{"formula": "Re1 Se4 W1", "sg": "P-1, No. 2", "case": "two-dimensional crystal, 2 layers", "xc": "DFT-PBE", "calculated energy gap [eV]": 0.0}
{"formula": "S2 Zr1", "sg": "P21/c, No. 14", "xc": "HSE06@PBE", "calculated energy gap [eV]": 1.6, "experiment": "S2 Zr1 (C6, P-3m1): band gap 1.68 eV (indirect)"}
{"formula": "TeO2", "case": "(001) film, about 9 Å thick, with Si for the outermost Te", "xc": "HSE06@PBE", "calculated energy gap [eV]": 4.9}
{"formula": "Al1 In1 O3 (11-20)", "sg": "R3c, No. 161", "case": "5.2 Å film", "xc": "HSE06@PBE", "calculated energy gap [eV]": 3.1}